First-principles data

Task: estimate the r²SCAN+rVV10 result for MnRuBr$_6$ [C2/m].
Answer: average distance from the Mn site to its 4 nearest neighbors 2.581 Å

Q: What does PBEsol give for Mn$_3$Mg$_3$Se$_2$Te$_4$ [Cm]?
A: The average distance from the Mn site to its 4 nearest neighbors is 2.623 Å.